{"formula": "Al(Me-amd)(CH3)2 adsorbed on Ru(10-11)", "case": "Me-amd: N,N'-dimethylacetamidinate", "xc": "detailed balance with unit sticking on r2SCAN+rVV10//rev-vdW-DF2", "remark": "the same calculation in rev-vdW-DF2 missed its lab check on binding energies; some starts fell apart, so it may be short-lived", "desorption rate constant at 200 °C, log10(k/s⁻¹)": -16.1, "desorption rate constant at 300 °C, log10(k/s⁻¹)": -9.3, "desorption rate constant at 400 °C, log10(k/s⁻¹)": -4.6}
{"formula": "SiH2Cl2 adsorbed on Mo(321)", "xc": "detailed balance with unit sticking on optB88-vdW//rev-vdW-DF2", "remark": "the same calculation in rev-vdW-DF2 missed its lab check on binding energies; some starts fell apart, so it may be short-lived", "desorption rate constant at 200 °C, log10(k/s⁻¹)": 7.4, "desorption rate constant at 300 °C, log10(k/s⁻¹)": 8.8, "desorption rate constant at 400 °C, log10(k/s⁻¹)": 9.8}
{"formula": "MoO₂Br adsorbate on the silicon-terminated (112) face of tetragonal-phase MoSi₂", "xc": "detailed balance with unit sticking on RPBE//rev-vdW-DF2", "remark": "the same calculation in rev-vdW-DF2 missed its lab check on binding energies; the surface itself rearranges", "desorption rate constant at 200 °C, log10(k/s⁻¹)": -18.6, "desorption rate constant at 300 °C, log10(k/s⁻¹)": -12.1, "desorption rate constant at 400 °C, log10(k/s⁻¹)": -7.6}